Computed values

| Crystal | Case | Theory | Remark | Result |
|---|---|---|---|---|
| SiO$_2$ on (001)-oriented Si | Si atom (bonded to 1 N at 1.72 Å and 3 Si at 2.34 to 2.42 Å; bonded to the added N; 0.7 Å into the Si from the interface) at a Si dangling bond (backed by three Si, a model of the Pb1 centre) with added NH2 (charge 0; 0.6 Å into the amorphous SiO2 from the interface) in a stack | PBEsol ΔSCF on HSE06 geometries | atoms' shifts narrowly missed their lab check; one small model of the interface; the frozen core made Si's shifts 12% too large in test molecules | defect-induced shift in the Si 2p binding energy of the same atom 0.22 eV; initial-state contribution to the Si 2p core-level shift relative to the same atom without the defect 0.16 eV; final-state (screening) contribution to the Si 2p binding energy shift relative to the same atom in the defect-free structure 0.06 eV |
| 4H-SiC | C$_{Si}$–H$_{i}$ center, 4H polytype, charge +1, on the Si site with 4 C at 1.88 to 1.89 Å, atom: Si with 4 C at 1.87 to 1.98 Å, 3.1 Å from the defect | HSE06 ΔSCF on r2SCAN geometries | such values missed their lab check; the frozen core may make Si's shifts 10 to 20% too large | Si 2p XPS chemical shift vs. the equivalent site in the defect-free crystal 0.57 eV; Si 2p XPS chemical shift vs. the mean of all silicon sites in the defect-free crystal 0.55 eV |
| aluminum-doped HfO$_2$/SiO$_2$ on (001) silicon | Si atom (bonded to 4 O at 1.60 to 1.63 Å; 2.4 Å into the amorphous SiO2 from the SiO2/HfO2 interface nearest the channel's upper face) in a stack | PBEsol ΔSCF on HSE06 geometries | atoms' shifts narrowly missed their lab check; one small model of the interface; the frozen core made Si's shifts 12% too large in test molecules; includes this model's interface dipole | Si 2p BE shift (reference: mean Si⁰ peak position inside the Si layer) 3.25 eV; initial-state shift ΔE$_B$ of the Si 2p level relative to its mean in the interior of the silicon 1.10 eV; screening contribution to the Si 2p binding energy shift relative to the average in the interior of the Si layer 2.15 eV |
| a-SiO$_2$ between two Ru(0001) contacts (1.1 extra O/nm²) | Si atom (bonded to 3 O at 1.60 to 1.62 Å and 1 F at 1.61 Å; bonded to the added F; 2.9 Å into the amorphous SiO2 from the electrode's outer plane) at F on O's site (2.4 Å into the amorphous SiO2 from the electrode's outer plane) in a stack | PBEsol ΔSCF on r2SCAN geometries | atoms' shifts narrowly missed their lab check; one small model of the interface; the frozen core made Si's shifts 12% too large in test molecules | defect-induced shift in the Si 2p binding energy of the same atom 1.15 eV; initial-state contribution to the Si 2p core-level shift relative to the same atom without the defect 0.85 eV; final-state (screening) contribution to the Si 2p binding energy shift relative to the same atom in the defect-free structure 0.30 eV |